Simulation summary

Mg2MnRh9 [P4/mmm, tetragonal] by r2SCAN meta-GGA → electron occupation of the 3d subshell per manganese atom 5.5, band center ε_3d − EF of occupied Mn states -2.88 eV, electron occupation of the 4d subshell per rhodium atom 8.4, band center ε_4d − EF of occupied Rh states -2.57 eV
LaPdBi2 [P4/nmm, tetragonal] by r²SCAN+rVV10 → electron occupation of the 5d subshell per lanthanum atom 2.2, electron occupation of the 4f subshell per lanthanum atom 0.2, band center ε_4f − EF of occupied La states -1.65 eV, electron occupation of the 4d subshell per palladium atom 9.3, band center ε_4d − EF of occupied Pd states -2.98 eV, electron occupation of the 6s subshell per bismuth atom 1.7
Ti2MnNiRh2Al2 [P-4m2] by r2SCAN meta-GGA → electron occupation of the 3d subshell per titanium atom 2.8, band center ε_3d − EF of occupied Ti states -2.44 eV, electron occupation of the 3d subshell per manganese atom 6.1, band center ε_3d − EF of occupied Mn states -1.16 eV, electron occupation of the 3d subshell per nickel atom 8.9, band center ε_3d − EF of occupied Ni states -2.30 eV
BaMnCl6 [C2/c] by r²SCAN+U+rVV10 → electron occupation of the 5p subshell per barium atom 6.0, DOS-weighted average of E − E_VBM over occupied Ba 5p states -10.69 eV, electron occupation of the 3d subshell per manganese atom 5.0, DOS-weighted average of E − E_VBM over occupied Mn 3d states -3.80 eV, electron occupation of the 3p subshell per chlorine atom 5.5, DOS-weighted average of E − E_VBM over occupied Cl 3p states -1.61 eV
NaMgInBr6 [P-31c, trigonal] by r²SCAN+rVV10 → electron occupation of the 5s subshell per indium atom 0.9, DOS-weighted average of E − E_VBM over occupied In 5s states -5.59 eV, electron occupation of the 5p subshell per indium atom 1.5, electron occupation of the 4p subshell per bromine atom 5.5, DOS-weighted average of E − E_VBM over occupied Br 4p states -1.34 eV
Sc2CrGaC [P4/mmm, tetragonal] by r2SCAN meta-GGA → electron occupation of the 4p subshell per gallium atom 2.7, band center ε_4p − EF of occupied Ga states -1.88 eV, electron occupation of the 2p subshell per carbon atom 3.5, band center ε_2p − EF of occupied C states -2.99 eV
Sc5As3 [Pnma, orthorhombic] by r2SCAN meta-GGA → electron occupation of the 3d subshell per scandium atom 1.9, band center ε_3d − EF of occupied Sc states -1.90 eV, electron occupation of the 4s subshell per arsenic atom 1.6, band center ε_4s − EF of occupied As states -11.60 eV, electron occupation of the 4p subshell per arsenic atom 4.1, band center ε_4p − EF of occupied As states -3.62 eV
Ca2CoRu3Ge4 [P-4m2, tetragonal] by r2SCAN meta-GGA → electron occupation of the 3d subshell per cobalt atom 8.0, band center ε_3d − EF of occupied Co states -1.55 eV, electron occupation of the 4d subshell per ruthenium atom 7.6, band center ε_4d − EF of occupied Ru states -2.25 eV, electron occupation of the 4s subshell per germanium atom 1.4, band center ε_4s − EF of occupied Ge states -9.15 eV
Cs2RbTaTe4 [I-42m, tetragonal] by r²SCAN+rVV10 → electron occupation of the 5p subshell per cesium atom 6.0, DOS-weighted average of E − E_VBM over occupied Cs 5p states -8.24 eV, electron occupation of the 4p subshell per rubidium atom 6.0, DOS-weighted average of E − E_VBM over occupied Rb 4p states -10.99 eV, electron occupation of the 5d subshell per tantalum atom 3.7, DOS-weighted average of E − E_VBM over occupied Ta 5d states -1.69 eV
Pt9ZnIn2 [P4/mmm, tetragonal] by r2SCAN meta-GGA → electron occupation of the 5d subshell per platinum atom 9.0, band center ε_5d − EF of occupied Pt states -3.18 eV, electron occupation of the 3d subshell per zinc atom 10, band center ε_3d − EF of occupied Zn states -7.03 eV, electron occupation of the 5s subshell per indium atom 1.1, band center ε_5s − EF of occupied In states -6.47 eV
NdSbO4 [P21/c] by r2SCAN meta-GGA → electron occupation of the 5d subshell per neodymium atom 1.1, DOS-weighted average of E − E_VBM over occupied Nd 5d states -2.18 eV, electron occupation of the 5s subshell per antimony atom 0.7, DOS-weighted average of E − E_VBM over occupied Sb 5s states -7.76 eV, electron occupation of the 5p subshell per antimony atom 1.1, DOS-weighted average of E − E_VBM over occupied Sb 5p states -4.28 eV
Cs2ThBr6 [P-3m1, trigonal] by r²SCAN+rVV10 → electron occupation of the 5p subshell per cesium atom 6.0, DOS-weighted average of E − E_VBM over occupied Cs 5p states -6.52 eV, electron occupation of the 6d subshell per thorium atom 2.2, electron occupation of the 5f subshell per thorium atom 0.6, DOS-weighted average of E − E_VBM over occupied Th 5f states -0.75 eV, electron occupation of the 4p subshell per bromine atom 5.5
LaNiCN [P4/nmm, tetragonal] by r2SCAN meta-GGA → electron occupation of the 5d subshell per lanthanum atom 1.8, band center ε_5d − EF of occupied La states -3.55 eV, electron occupation of the 4f subshell per lanthanum atom 0.3, band center ε_4f − EF of occupied La states -2.60 eV, electron occupation of the 3d subshell per nickel atom 8.7, band center ε_3d − EF of occupied Ni states -2.45 eV
Cu2HgI3Br [Cm, monoclinic] by r²SCAN+rVV10 → electron occupation of the 4p subshell per bromine atom 5.5, DOS-weighted average of E − E_VBM over occupied Br 4p states -3.74 eV
TmBi2O4Cl [P4/mmm, tetragonal] by r2SCAN meta-GGA → electron occupation of the 2p subshell per oxygen atom 5.0, DOS-weighted average of E − E_VBM over occupied O 2p states -2.38 eV, electron occupation of the 3p subshell per chlorine atom 5.6, DOS-weighted average of E − E_VBM over occupied Cl 3p states -2.08 eV
Sr2Cu4ZnGe3 [P-4m2, tetragonal] by r2SCAN meta-GGA → electron occupation of the 4p subshell per germanium atom 3.7, band center ε_4p − EF of occupied Ge states -2.66 eV
SrCaCuGeSi2 [Fmmm] by r2SCAN meta-GGA → electron occupation of the 3p subshell per silicon atom 3.4, band center ε_3p − EF of occupied Si states -2.97 eV
Pr2Zn6Ge3 [P-62m] by r2SCAN meta-GGA → electron occupation of the 4p subshell per germanium atom 3.7, band center ε_4p − EF of occupied Ge states -3.34 eV
β-lithium sodium sulfate by r2SCAN meta-GGA → electron occupation of the 3p subshell per sulfur atom 1.2, DOS-weighted average of E − E_VBM over occupied S 3p states -5.82 eV, electron occupation of the 2p subshell per oxygen atom 5.0, DOS-weighted average of E − E_VBM over occupied O 2p states -2.52 eV
Sr2Mg12In7 [P-3, trigonal] by r2SCAN meta-GGA → electron occupation of the 5s subshell per indium atom 1.7, band center ε_5s − EF of occupied In states -5.63 eV, electron occupation of the 5p subshell per indium atom 3.6, band center ε_5p − EF of occupied In states -1.85 eV
TlClO3 [R3m] by r2SCAN meta-GGA → electron occupation of the 6s subshell per thallium atom 1.9, DOS-weighted average of E − E_VBM over occupied Tl 6s states -2.25 eV, electron occupation of the 6p subshell per thallium atom 0.5, DOS-weighted average of E − E_VBM over occupied Tl 6p states -3.31 eV, electron occupation of the 3p subshell per chlorine atom 2.4, DOS-weighted average of E − E_VBM over occupied Cl 3p states -6.68 eV
Y2CoGe [Amm2, orthorhombic] by r2SCAN meta-GGA → electron occupation of the 4d subshell per yttrium atom 2.1, band center ε_4d − EF of occupied Y states -1.68 eV, electron occupation of the 3d subshell per cobalt atom 7.8, band center ε_3d − EF of occupied Co states -1.96 eV, electron occupation of the 4s subshell per germanium atom 1.4, band center ε_4s − EF of occupied Ge states -8.49 eV
Tm6UO12 [R-3, rhombohedral] by r2SCAN meta-GGA → electron occupation of the 2p subshell per oxygen atom 4.8, DOS-weighted average of E − E_VBM over occupied O 2p states -1.82 eV
Rb2CaVCl6 [Fm-3m, cubic] by r²SCAN+U+rVV10 → electron occupation of the 4p subshell per rubidium atom 6.0, DOS-weighted average of E − E_VBM over occupied Rb 4p states -10.81 eV, electron occupation of the 3d subshell per vanadium atom 3.6, DOS-weighted average of E − E_VBM over occupied V 3d states -1.02 eV, electron occupation of the 3p subshell per chlorine atom 5.7, DOS-weighted average of E − E_VBM over occupied Cl 3p states -3.48 eV